Calculated properties

hybrid DFT (HSE06) predicts that Ag2PdPtS4 [Pbam] has a computed energy gap of 0.9 eV.

r2SCAN+rVV10 gives Cd5P2I4 [C222] a computed energy gap of 1.6 eV.

DFT (r2SCAN) predicts that Ti2NbC2 [C2/c] has a computed energy gap of 0.0 eV.

hybrid DFT (HSE06) predicts that silicon monosulfide (SiS) [Pnma] has a computed energy gap of 0.4 eV.

r2SCAN+rVV10 predicts that AgAlTeSe [I212121] has a computed energy gap of 1.6 eV.

r2SCANh predicts that Pb2TiO4 [P42/mbc] has a computed energy gap of 2.7 eV.

DFT (r2SCAN) predicts that Be4B6O12S [R3c] has a computed energy gap of 6.7 eV.

PBE0 gives potassium hexafluoroosmate(V) (KOsF6) [R-3] a computed energy gap of 4.6 eV.